Calculations on interstitial Ca in Bi3Te2S (P-3m1) with the study of a defect (r2SCAN+rVV10, against HSE06's band edges) yield an energy of formation of the defect with the Fermi energy at the gap centre, in the growth limit that favours it of 1.39 eV and an interstitial formation energy at mid-gap (elemental reference) of -2.82 eV.

With DFT (r2SCAN), we obtain for the (100) face of monoclinic palladium phosphide (PdP$_2$) (C2/c) a surface energy per unit area of 1.13 J m-2.

Calculations on monoclinic intermetallic LaPd$_2$In$_2$ (P2$_1$/m) with DFT (r2SCAN) yield a density ρ of 8.40 g/cm³, a decomposition energy (negative if stable) of 28 meV per atom, an E$_{coh}$ of 4.16 eV/atom and a DOS at E$_F$ of 0.51 per eV per atom.

With hybrid DFT (HSE06), we obtain for rhombohedral Tl$_2$MgC$_2$O$_6$ (R$\bar{3}$) a calculated minimum direct energy gap of 4.53 eV and a calculated band gap with SOC of 3.46 eV.